Calculated properties

Crystal & Case & Method & Remark & Adsorption Gibbs free energy ΔG_ads(T, p) at T = 200 °C and p = 10 Pa, harmonic approximation [eV] & Adsorption Gibbs free energy ΔG_ads(T, p) at T = 300 °C and p = 10 Pa, harmonic approximation [eV] & Adsorption Gibbs free energy ΔG_ads(T, p) at T = 400 °C and p = 10 Pa, harmonic approximation [eV] \\
\hline
Si₂H₆ on Mo(111) & - & rev-vdW-DF2 & this method missed its lab check on binding energies; some starts fell apart, so it may be short-lived & -0.82 & -0.56 & -0.30 \\
Ir(CH₂CHCH₂)(CO)₃ on the mixed aluminum/iridium-terminated IrAl (110) surface & - & r2SCAN+rVV10//rev-vdW-DF2 & the same calculation in rev-vdW-DF2 missed its lab check on binding energies; some starts fell apart, so it may be short-lived & -2.47 & -2.15 & -1.83 \\
Ru(dmbd)(CO)3 adsorbed on Ru/Si-terminated CsCl-type RuSi(110) & dmbd: 2,3-dimethylbutadiene & rev-vdW-DF2 & this method missed its lab check on binding energies & 0.54 & 0.82 & 1.09 \\
CH₃CH₂NHCH₃ on Ru(0001) & - & r2SCAN+rVV10//rev-vdW-DF2 & the same calculation in rev-vdW-DF2 missed its lab check on binding energies & -0.31 & -0.05 & 0.21 \\
SiI₂ on the mixed nickel/silicon-terminated NiSi (111) surface & - & RPBE//rev-vdW-DF2 & the same calculation in rev-vdW-DF2 missed its lab check on binding energies; the surface itself rearranges; a bond is so stretched that an adsorbate may be little more than its pieces; some starts fell apart, so it may be short-lived & -0.43 & -0.16 & 0.11 \\
AlClI2 adsorbed on Al/Ni-terminated NiAl(110) & - & rev-vdW-DF2 & this method missed its lab check on binding energies; a pose with a barely broken bond is lower; some starts fell apart, so it may be short-lived & -0.60 & -0.34 & -0.08 \\
C₂H₂ on the mixed silicon/titanium-terminated Ti₅Si₃ (0001) surface & - & RPBE//rev-vdW-DF2 & the same calculation in rev-vdW-DF2 missed its lab check on binding energies; its magnetic state may differ from rev-vdW-DF2's; the program warned about an electronic state & -2.23 & -1.97 & -1.71 \\
AlH₂I on the mixed aluminum/rhodium-terminated RhAl (110) surface & - & RPBE//rev-vdW-DF2 & the same calculation in rev-vdW-DF2 missed its lab check on binding energies; a bond is so stretched that an adsorbate may be little more than its pieces; some starts fell apart, so it may be short-lived & -1.38 & -1.14 & -0.89 \\
AlH₂I adsorbed on the (110) facet of Al₃Ti with Al as the terminating layer & - & r2SCAN+rVV10//rev-vdW-DF2 & the same calculation in rev-vdW-DF2 missed its lab check on binding energies & -0.94 & -0.67 & -0.40 \\
SiCl₃CH₃ on W(110) & - & r2SCAN+rVV10//rev-vdW-DF2 & the same calculation in rev-vdW-DF2 missed its lab check on binding energies & 0.44 & 0.68 & 0.92 \\
Si-terminated C49-TiSi₂(021) slab (cell edges a < c < b) with adsorbed SiBrCl₃ & - & rev-vdW-DF2 & this method missed its lab check on binding energies & 0.88 & 1.13 & 1.37 \\
adsorption system BH₂OC(CF₃)(CHC(CF₃)(O)) on rhodium (211) & - & optB88-vdW//rev-vdW-DF2 & the same calculation in rev-vdW-DF2 missed its lab check on binding energies & -1.52 & -1.22 & -0.92 \\
O2 adsorbed on Al-terminated γ-TiAl(110) & - & r2SCAN+rVV10//rev-vdW-DF2 & the same calculation in rev-vdW-DF2 missed its lab check on binding energies; a stray imaginary mode, so a lower structure may lie near; some starts fell apart, so it may be short-lived; the slab's lower magnetic state isn't used & -0.60 & -0.37 & -0.15 \\
SiCl2I2 adsorbed on Si-terminated NbSi2(10-12) & - & optB88-vdW//rev-vdW-DF2 & the same calculation in rev-vdW-DF2 missed its lab check on binding energies & 0.59 & 0.85 & 1.11 \\
Hdmap adsorbed on Cu(111) & Hdmap: 1-dimethylamino-2-propanol & rev-vdW-DF2 & this method missed its lab check on binding energies & 0.53 & 0.80 & 1.06 \\
Si₂H₆ adsorbed on the ScSi (010) face terminated by scandium and silicon (c axis shortest, b axis longest) & - & rev-vdW-DF2 & this method missed its lab check on binding energies & -0.60 & -0.33 & -0.06 \\
C6H6 adsorbed on Si-terminated tetragonal WSi2(112) & - & rev-vdW-DF2 & this method missed its lab check on binding energies & 0.29 & 0.56 & 0.82 \\
Si-terminated PtSi(011) slab (axes b < a < c) carrying adsorbed PtI₂ & - & RPBE//rev-vdW-DF2 & the same calculation in rev-vdW-DF2 missed its lab check on binding energies & -1.94 & -1.67 & -1.41 \\
CH₃Cl adsorbed on the (101̄2) facet of TaSi₂ with Si as the terminating layer & - & r2SCAN+rVV10//rev-vdW-DF2 & the same calculation in rev-vdW-DF2 missed its lab check on binding energies & 0.72 & 0.94 & 1.16 \\
SiCl₃F adsorbed on the (110) facet of Mo₅Si₃ with Si as the terminating layer & - & r2SCAN+rVV10//rev-vdW-DF2 & the same calculation in rev-vdW-DF2 missed its lab check on binding energies & 0.80 & 1.04 & 1.27 \\
HCHO on the mixed aluminum/scandium-terminated Al₃Sc (111) surface & - & r2SCAN+rVV10//rev-vdW-DF2 & the same calculation in rev-vdW-DF2 missed its lab check on binding energies & -1.11 & -0.85 & -0.59 \\
SiH2Br2 adsorbed on Si-terminated hexagonal MoSi2(10-11) & - & rev-vdW-DF2 & this method missed its lab check on binding energies & 0.75 & 0.99 & 1.23 \\
CH₃CHCHN(CH₃)CH₃* on Al-terminated θ-CuAl₂(001) & - & r2SCAN+rVV10//rev-vdW-DF2 & the same calculation in rev-vdW-DF2 missed its lab check on binding energies & -0.34 & -0.03 & 0.28 \\
Si₃H₈ adsorbed on the (111) facet of CoSi₂ with Si as the terminating layer & - & optB88-vdW//rev-vdW-DF2 & the same calculation in rev-vdW-DF2 missed its lab check on binding energies; an adsorbed state has a lower form, perhaps behind a barrier & 0.61 & 0.86 & 1.10 \\
Si-terminated IrSi(011) slab (axes b < a < c) carrying adsorbed CH₃CHO & - & RPBE//rev-vdW-DF2 & the same calculation in rev-vdW-DF2 missed its lab check on binding energies & 0.62 & 0.90 & 1.18 \\
CH₃NHCCH on the mixed aluminum/cobalt-terminated CoAl (110) surface & - & RPBE//rev-vdW-DF2 & the same calculation in rev-vdW-DF2 missed its lab check on binding energies & -0.93 & -0.65 & -0.38 \\
C₂H₄ adsorbed on the (100) facet of RuAl with Al as the terminating layer & - & optB88-vdW//rev-vdW-DF2 & the same calculation in rev-vdW-DF2 missed its lab check on binding energies & 0.17 & 0.42 & 0.66 \\
AlH2Br adsorbed on Al-terminated Al3Ta(110) & - & optB88-vdW//rev-vdW-DF2 & the same calculation in rev-vdW-DF2 missed its lab check on binding energies & -0.78 & -0.51 & -0.25 \\
SiI₂ adsorbate on Ni-terminated δ-Ni₂Si(100) (lattice axes b < a < c) & - & RPBE//rev-vdW-DF2 & the same calculation in rev-vdW-DF2 missed its lab check on binding energies; a bond is so stretched that an adsorbate may be little more than its pieces & -1.04 & -0.77 & -0.51 \\
CoO adsorbed on Co(0001) & - & RPBE//rev-vdW-DF2 & the same calculation in rev-vdW-DF2 missed its lab check on binding energies & -2.24 & -1.98 & -1.72 \\
O₂ on Ir(211) & - & r2SCAN+rVV10//rev-vdW-DF2 & the same calculation in rev-vdW-DF2 missed its lab check on binding energies & -1.31 & -1.07 & -0.82 \\
SiBr₃I adsorbed on the (110) facet of Mo₃Si with Si as the terminating layer & - & optB88-vdW//rev-vdW-DF2 & the same calculation in rev-vdW-DF2 missed its lab check on binding energies & 0.37 & 0.63 & 0.89 \\